Simulation summary

1. InGaN2 (space group P3m1): DFT (PBEsol) wavenumber of the lowest-lying optical phonon at the Brillouin zone centre (negative if imaginary) 105.7 cm-1
2. Mo₂S₃Te (space group P3m1), -4.5% biaxial (0001) strain at constant perpendicular cell length: vdW-DF2 mh* (harmonic average over directions) 0.878 m_0
3. InTe, 2D sheet: HSE06@PBE ionization potential 5.78 eV
4. LaB₆ (space group Pm3̄m), fixed YB₆ cell: r2SCAN meta-GGA bulk modulus 213 GPa; vs measured: unstrained LaB6 (Pm-3m): bulk modulus 170 GPa (200 K, from elastic constants)
5. MoCrSi₂ (space group P2₁), -1.6% biaxial strain parallel to (001): revPBE (remark: doubtful) highest spin moment of any atom 0.438 Bohr magnetons
6. Fe₄Co₃Ni (space group P4/mmm): LAK net magnetic moment μ 2.29 Bohr magnetons per atom
7. IrCoNi₂Si₄ (space group Pm), +2.4% biaxial (001) strain at constant perpendicular cell length: SCAN DOS within ~0.2 eV of EF 0.333 states/eV per atom
8. TaNbCo₆ (space group P6̄m2), +1.5% uniaxial strain parallel to [112̄0]: DFT (PBEsol) DOS within ~0.2 eV of EF 0.997 states/eV per atom